Computed values

| compound | symmetry | case | method | remark | result |
|---|---|---|---|---|---|
| Sr₃PtGa₃Ge₂ | #157 | neutral V_Sr defect, 27-atom simulation cell | r²SCAN+rVV10 | - | density of states within about 0.4 eV of the Fermi energy 0.363 states/eV per atom |
| Sc5Co2Au | Fmmm | neutral Au-on-Sc antisite (site 3 of 3), 32-atom cell | hybrid DFT (HSE06) | - | density of states within about 0.4 eV of the Fermi energy 0.599 states/eV per atom |
| YRuSi | #62 | - | BEEF-vdW | - | density of states within about 0.4 eV of the Fermi energy 0.688 states/eV per atom |
| YFe2SiP | I4mm | Pt substituting for Fe, 1 in 10 | DFT (LDA) | - | density of states within about 0.4 eV of the Fermi energy 0.562 states/eV per atom |
| HfZrMoZn | F-43m | neutral Mo vacancy, 32-atom cell | HSEsol | - | density of states within about 0.4 eV of the Fermi energy 0.649 states/eV per atom |
| CuZnAs(112̄0) slab | #186 | thickness t = 6.2 Å | r²SCAN+SOC | - | density of states within about 0.4 eV of the Fermi energy 0.157 states/eV per atom |
| Ni₃Ge₄ | #12 | - | DFT (r2SCAN) | - | density of states within about 0.4 eV of the Fermi energy 0.355 states/eV per atom |
| L12 TiIr₃ | #221 | - | TM | - | density of states within about 0.4 eV of the Fermi energy 0.729 states/eV per atom |
| TaMoS4 | P1 | neutral S vacancy (site 4 of 4), 36-atom cell | HSE06+D3(BJ) | - | density of states within about 0.4 eV of the Fermi energy 0.253 states/eV per atom |
| Pd₈Zn₂P | #123 | Hg_Zn defect, substitution level 1/8 | r²SCAN+D3(BJ) | - | density of states within about 0.4 eV of the Fermi energy 0.610 states/eV per atom |
| cobalt(II) telluride (CoTe) | #129 | Br_Te defect, substitution level 1/16 | MS1 | - | density of states within about 0.4 eV of the Fermi energy 0.747 states/eV per atom |
| Y4GeBi2Te | P2/m | neutral Bi vacancy (site 1 of 2), 32-atom cell | hybrid DFT (HSE06) | - | density of states within about 0.4 eV of the Fermi energy 0.191 states/eV per atom |
| BaIrF6 | R-3m | K substituting for Ba, 1 in 8 | DFT (r2SCAN) | doubtful: the run may have ended in a false, metastable or unconverged electronic or spin state | density of states within about 0.4 eV of the Fermi energy 0.384 states/eV per atom; degree of spin polarisation around E_F -77.00 % |
| Sr2RuNiSi2 | P-4m2 | - | HSE12s | - | density of states within about 0.4 eV of the Fermi energy 0.416 states/eV per atom |
| Mo5RuAl2 | P-4m2 | Zn substituting for Al, 1 in 8 | DFT-PBEsol | - | density of states within about 0.4 eV of the Fermi energy 0.558 states/eV per atom |
| HfNi₃Zn₂ | #164 | Cd_Zn defect (next to 3 Hf, 8 Ni and 3 Zn), substitution level 1/12 | hybrid DFT (HSE06) | - | density of states within about 0.4 eV of the Fermi energy 0.431 states/eV per atom |
| TaMo | #99 | neutral V_Mo defect (next to 9 Mo and 5 Ta), 24-atom simulation cell | TASK | - | density of states within about 0.4 eV of the Fermi energy 0.801 states/eV per atom |
| Cr₃CN | #63 | P_N defect, substitution level 1/6 | DFT (r2SCAN) | - | density of states within about 0.4 eV of the Fermi energy 0.837 states/eV per atom |
| TaZn7 | Fm-3m | - | DFT-PBEsol | - | density of states within about 0.4 eV of the Fermi energy 0.334 states/eV per atom |
| HfTiAl₄ | #216 | Pb_Al defect, substitution level 1/32 | DFT (LDA) | - | density of states within about 0.4 eV of the Fermi energy 0.484 states/eV per atom |
| Mn2B | I4/mcm | Co substituting for Mn, 1 in 16 | DFT-PBEsol | - | density of states within about 0.4 eV of the Fermi energy 1.001 states/eV per atom; degree of spin polarisation around E_F 5.36 %; largest on-site spin moment 0.806 μB |
| LaPd₇ | #225 | Y_La defect, substitution level 1/4 | hybrid DFT (HSE06) | - | density of states within about 0.4 eV of the Fermi energy 0.697 states/eV per atom |
| La6Ge3I5 | P-1 | neutral La vacancy (next to 4 Ge and 2 I), 28-atom cell | r²SCAN+SOC | - | density of states within about 0.4 eV of the Fermi energy 0.356 states/eV per atom |
| ZrNb2Al | P4/mmm | neutral Zr vacancy, 32-atom cell | DFT (r2SCAN) | - | density of states within about 0.4 eV of the Fermi energy 0.908 states/eV per atom |